* bond scission in a free B(GeH3)Cl2 molecule to form BCl2 and GeH3: ωB97M-V//ωB97X-D3(BJ) (remark: not checked against measurements) energy required to break the bond at T = 0 K 3.49 eV
* bond scission in a free AlF(NH2) molecule to form AlF and NH2: r2SCAN-D4//ωB97X-D3(BJ) (remark: not checked against measurements) energy required to break the bond at T = 0 K 2.52 eV